r2SCAN+rVV10 shifted to the HSE06 gap gives C7H5O2Cl in P-1 a direct absorption onset at α = 1 μm⁻¹ of 4.20 eV, a calculated absorption onset relative to the band gap of 0.00 eV, a direct absorption onset at α = 10 μm⁻¹ of 4.26 eV, a linear absorption coefficient (direct transitions, 589 nm) of 0.00 per μm and a photovoltaic efficiency limit of a 0.5 μm film from direct optical transitions of 0.0 %.
hybrid DFT (HSE06) gives Sb$_{4}$Sn$_{3}$Zn in R3m, #160 a calculated band gap E$_{g}$ of 0.00 eV.
DFT (r2SCAN) predicts that CuIrZn$_{2}$ in Cmmm, #65 has a mean atoms-in-molecules (AIM) basin volume for Ir of 18.6 Å³, a mean atoms-in-molecules (AIM) basin volume for Cu of 12.2 Å³ and a mean atoms-in-molecules (AIM) basin volume for Zn of 10.8 Å³.
r2SCAN+U predicts that Br$_{5}$Cs$_{2}$KPu in Cmc2$_{1}$, #36 has an on-site magnetic moment m_Pu of 5.59 μ_B.
DFT (r2SCAN) gives CrMn$_{2}$Pd$_{9}$ in P4/mmm, #123 a closest Cr–Pd contact distance of 2.75 Å, a nearest-neighbour spacing d(Pd–Pd) of 2.75 Å and a closest Mn–Pd contact distance of 2.76 Å.
r2SCAN+rVV10 predicts that C$_{14}$H$_{14}$Cl$_{2}$Zr in C2/c, #15 has a mean Bader charge on zirconium atoms of 2.16 e, a mean Bader charge on carbon atoms of -0.13 e, a mean Bader charge on hydrogen atoms of 0.08 e and a mean Bader charge on chlorine atoms of -0.68 e.
r2SCAN+rVV10 gives BaAg2SiSe2S2 in Fmm2 an electric field gradient V$_{zz}$ at Ag of 10.8 ×10²¹ V/m², an EFG asymmetry parameter η at the Ag site of 0.09, an electric field gradient V$_{zz}$ at Ba of -2.38 ×10²¹ V/m², an EFG asymmetry parameter η at the Ba site of 0.88, a magnitude of the Ba quadrupole coupling constant of 13.6 MHz and a frequency of the uppermost Ba NQR line of 7.63 MHz.
DFT (r2SCAN) predicts that La$_{3}$MgNi$_{3}$ in Cmcm, #63 has an Im ε$_{inter}$ at ħω = 0.5 eV of 74, an Im ε$_{inter}$ at ħω = 0.75 eV of 51, an Im ε$_{inter}$ at ħω = 1 eV of 42, an Im ε$_{inter}$ at ħω = 1.25 eV of 29, an Im ε$_{inter}$ at ħω = 1.5 eV of 25 and an Im ε$_{inter}$ at ħω = 2 eV of 22.
r2SCAN+U+rVV10 predicts that Cl$_{5}$OTl$_{2}$W in I4mm, #107 has a magnitude of the O quadrupole coupling constant of 3.61 MHz and a frequency of the uppermost O NQR line of 1.08 MHz.
DFT (r2SCAN) predicts that AlAsHf$_{4}$ in I422, #97 has an unscreened Drude plasma energy of 2.87 eV, a smallest principal value of unscreened ħω_p of 2.53 eV, a lowest-energy plasmon of 18.87 eV, an opaque-surface solar absorptance α$_{sol}$ of 47 %, a VLT (10 nm film) of 25 % and a bandwidth of hyperbolic dispersion of 0.00 eV.
DFT (r2SCAN) predicts that ZrV4B2 in Cmmm has a mean atoms-in-molecules (AIM) basin volume for Zr of 12.5 Å³, a mean atoms-in-molecules (AIM) basin volume for V of 12.1 Å³ and a mean atoms-in-molecules (AIM) basin volume for B of 12.1 Å³.
DFT (r2SCAN) predicts that Mn$_{2}$NbPt in P4/mmm, #123 has a DOS at the Fermi level (SOC included) of 0.39 per eV per atom and a binding energy per atom relative to free atoms (SOC included) of 4.88 eV atom⁻¹.
hybrid DFT (HSE06) gives BaP$_{2}$Sn in I$\bar{4}$2d, #122 a calculated band gap E$_{g}$ of 1.42 eV.
DFT (r2SCAN) predicts that Ba$_{3}$Ir$_{2}$Sn$_{4}$ in C2/m, #12 has a worst-axis resistivity scaling figure of merit ρ$_{0}$ × λ of 59.6 ×10⁻¹⁶ Ω m².
DFT (r2SCAN) predicts that Ag$_{2}$Au$_{2}$Cu$_{3}$ in C2/m, #12 has a free-carrier plasma frequency of 7.55 eV, an rms electron group velocity at E$_{F}$ of 11.0 ×10⁵ m/s, a ρ$_{0λ}$ product of 9.77 ×10⁻¹⁶ Ω m², a minimum plasma energy ħω_p of 7.35 eV, a maximum plasma frequency of 7.70 eV and a resistivity × MFP along the best axis of 9.26 ×10⁻¹⁶ Ω m².
DFT (r2SCAN) predicts that NaCd2Zn2As3 in R-3m has a shear modulus of 25.4 GPa, a Young modulus of 64.3 GPa, a Poisson's ratio ν of 0.26, a mass density of 5.49 g/cc, a bulk modulus −V(∂P/∂V) of 42.0 GPa and a universal anisotropic index of 1.4.
r2SCAN+rVV10 gives RbScSe$_{3}$Zn in Cmcm, #63 an electric field gradient V$_{zz}$ at Rb of 2.56 ×10²¹ V/m², an EFG asymmetry parameter η at the Rb site of 0.29, a magnitude of the Rb quadrupole coupling constant of 8.25 MHz, a frequency of the uppermost Rb NQR line of 4.19 MHz, an electric field gradient V$_{zz}$ at Zn of -2.84 ×10²¹ V/m² and an EFG asymmetry parameter η at the Zn site of 0.35.
r2SCAN+rVV10 gives Cs$_{4}$Cu$_{6}$S$_{5}$ in P31m, #157 a closest Cu–S contact distance of 2.14 Å and a closest Cs–S contact distance of 3.42 Å.
DFT (r2SCAN) gives B$_{2}$Ir$_{5}$Sc$_{2}$V in P4/mbm, #127 a compression modulus of 252 GPa.
DFT (r2SCAN) gives Ga$_{2}$Nb$_{2}$Ti in P4/mbm, #127 a nearest-neighbour spacing d(Ga–Ga) of 2.48 Å, a closest Nb–Ga contact distance of 2.61 Å and a closest Ti–Ga contact distance of 2.71 Å.
DFT (r2SCAN) predicts that Co$_{4}$S$_{8}$Zn in F$\bar{4}$3m, #216 has a closest Co–S contact distance of 2.23 Å and a closest Zn–S contact distance of 2.28 Å.
DFT (r2SCAN) gives Mg$_{3}$Pt$_{2}$Sr in C2/m, #12 a DOS at the Fermi level of 0.38 per eV per atom.
r2SCAN+rVV10 predicts that C$_{7}$H$_{11}$NO$_{3}$S in Cc, #9 has a magnitude of the S quadrupole coupling constant of 5.84 MHz and a frequency of the uppermost S NQR line of 3.35 MHz.
DFT (r2SCAN) predicts that Cu$_{2}$Ga$_{5}$Y in Immm, #71 has a calculated band gap E$_{g}$ of 0.00 eV.